First-principles data

Within r2SCAN, Ba2UO2(PO4)2 in C2/m (remark: elastically unstable) is found to have a C11 of 106 GPa, a C12 of 34.9 GPa, a C13 of 33.4 GPa, a C22 of 101 GPa, a C23 of 23.5 GPa and a C33 of 71.4 GPa.
IrCu2Al4 in Cmmm was studied in r2SCAN, where its C44 equals 99.6 GPa, its C55 equals 91.3 GPa and its C66 equals 120 GPa.
Within r2SCAN, Na2Th(PO4)2 in C2/c, No. 15 (remark: elastically unstable) is found to have a C46 of 25.6 GPa.
Within r2SCAN, SrMnCuAs2 in I-4m2 is found to have a C11 of 124 GPa, a C12 of 26.7 GPa, a C13 of 43.6 GPa, a C33 of 71.6 GPa, a C44 of 19.7 GPa and a C66 of 30.7 GPa.
Y3NbFe8 in R3m was studied in r2SCAN, where its C11 equals 203 GPa, its C12 equals 70.7 GPa, its C13 equals 64.9 GPa, its C33 equals 211 GPa, its C44 equals 60.2 GPa and its C14 equals -6.1 GPa.
Within r2SCAN, RuIrB2 in P-6m2, No. 187 is found to have a C11 of 429 GPa, a C12 of 306 GPa, a C13 of 178 GPa, a C33 of 795 GPa and a C44 of 155 GPa.
Within r2SCAN+rVV10, Y8Bi3Te4Se in R-3m, No. 166 is found to have a C11 of 114 GPa, a C12 of 34.7 GPa, a C13 of 50.9 GPa, a C33 of 93.5 GPa, a C44 of 56.2 GPa and a C14 of -23.6 GPa.
VP2S6 in P1, No. 1 was studied in r2SCAN+rVV10, where its C44 equals 7.7 GPa, its C55 equals 8.3 GPa, its C66 equals 31.4 GPa, its C14 equals -0.2 GPa, its C15 equals 3.2 GPa and its C16 equals 0.0 GPa.
CrFe7 in I4/mmm, No. 139 was studied in r2SCAN, where its C11 equals 276 GPa, its C12 equals 67.6 GPa, its C13 equals 112 GPa, its C33 equals 240 GPa, its C44 equals 105 GPa and its C66 equals 55.2 GPa.
Ir2AgB2 in I4/mmm, No. 139 was studied in r2SCAN, where its C11 equals 350 GPa, its C12 equals 100 GPa, its C13 equals 146 GPa, its C33 equals 287 GPa, its C44 equals 114 GPa and its C66 equals 72.3 GPa.
C12H26Br2CaN6O8 in P-1, No. 2 was studied in r2SCAN+rVV10, where its C24 equals -2.1 GPa, its C25 equals -1.7 GPa, its C26 equals 2.7 GPa, its C34 equals -7.9 GPa, its C35 equals -3.2 GPa and its C36 equals 0.9 GPa.
Sr3Al2Ge4 in C2/m, No. 12 was studied in r2SCAN, where its C46 equals 8.2 GPa.